Calculated properties

According to r2SCAN ΔSCF on r2SCAN+rVV10 geometries, a surface N atom (bonded to H and Si, and to Si of the adsorbate; donating an H bond to N; level with the adsorbate-free surface's top heavy atom) beside the adsorbed product of the step N-H* + SiH2Cl2 → N-SiH2Cl* + HCl on β-Si3N4(0001) with 6.0 NH2 and 6.0 NH per nm² (coverage 0.67 per nm²) (remark: its lab check passed, but had no case like this; the product may have lower forms) has a N 1s core-level binding energy (CLBE, from the surface's pre-adsorption vacuum level, aligned to one measured peak) of 401.65 eV, a nitrogen 1s core-electron binding energy shift (ΔCEBE) from the same level in the substrate of 1.23 eV, an initial-state N 1s chemical shift referenced to the substrate signal of 0.77 eV and a N 1s XPS shift due to final-state effects, measured from the substrate's own peak of 0.46 eV.